We ran DFT-PBEsol on a perovskite SrTiO3 supercell of 8 formula units with 1 Ti replaced by Sc and 1 H added interstitially (minimum-energy configuration among those sampled, fully optimized, P1 symmetry, a ≤ b ≤ c in pseudocubic notation) (remark: not checked against measurements; its symmetry isn't settled; omits the quantum motion that keeps real SrTiO3 non-polar; includes local shifts around the defects) and found that its average polar displacement of Ti along a is 0.023 Å, its b component of the average Ti polar displacement is 0.008 Å and its polar displacement parallel to c averaged over titanium sites is 0.089 Å.

When the reaction SiH3F* → SiH3* + F* on Si-terminated tetragonal MoSi2(112) is calculated with harmonic transition-state theory on optB88-vdW//rev-vdW-DF2 (remark: the same calculation in rev-vdW-DF2 missed its lab check on barriers), the 200 °C forward rate constant, log10(k/s⁻¹) is 4.2, the 300 °C forward rate constant, log10(k/s⁻¹) is 5.5, the 400 °C forward rate constant, log10(k/s⁻¹) is 6.4, the common logarithm of the rate constant of the back reaction in s⁻¹ per site, at 300 °C and unit coverages is -3.9 and the log10 γ at 300 °C, γ = reaction probability per gas-surface collision is -6.7.

We ran transition-state theory on HSE06-D3(BJ)//r2SCAN+rVV10 with a CCSD(T) cluster correction on the etch step (*O)3SiF + HF(g) + HF(g) → (*O)2SiF2 + *OH + HF(g) (HF breaking the Si-O back bond, with a second HF as the proton's relay) on α-cristobalite SiO2(101) surface with a coverage of 4.9 F/nm² (1.63 nm² surface cell) (remark: r2SCAN+rVV10 missed its lab check on barriers) and found that its log₁₀[k(25 °C)/s⁻¹] for reaction from the adsorbed complex is -7.6, its log₁₀[k(250 °C)/s⁻¹] for reaction from the adsorbed complex is 0.3 and its log₁₀[k(600 °C)/s⁻¹] for reaction from the adsorbed complex is 4.4.

We ran rev-vdW-DF2//r2SCAN+rVV10 on COS/Si(100)-(2×1)-H (one H bonded to each dimer atom) (0.85 intact molecules per nm²) (remark: not checked against measurements; at best metastable, as a reacted form is lower in r2SCAN+rVV10) and found that its adsorption energy E_ads (negative = exothermic) is -0.18 eV.